- SiO<sub>2</sub> on polar GaN surfaces, Ga dangling bond (backed by three N) with Ge in place of the Ga (charge 0; 0.4 Å into the GaN from the interface at the Ga face (0001) of GaN; nearest its centre are Ge at 0.0 Å, N at 2.0 Å and N at 2.0 Å) in a stack: PBEsol on HSE06 geometries (remark: atoms' shifts narrowly missed their lab check; one small model of the interface) initial-state contribution to the defect-induced N 1s binding-energy shift ΔE<sub>B</sub>, averaged over 2 atoms at a distance of 2.0 Å from the defect center 0.09 eV, defect-induced initial-state N 1s core-level shift for one atom 2.1 Å from the defect center 0.02 eV, defect-induced initial-state O 1s core-level shift for one atom 3.1 Å from the defect center 0.05 eV, initial-state contribution to the defect-induced Ga 2p binding-energy shift ΔE<sub>B</sub>, averaged over 5 atoms at a distance of 3.1 Å from the defect center 0.04 eV, initial-state contribution to the defect-induced O 1s binding-energy shift ΔE<sub>B</sub>, averaged over 2 atoms at a distance of 3.3 Å from the defect center 0.04 eV, defect-induced initial-state Ga 2p core-level shift for one atom 3.3 Å from the defect center 0.02 eV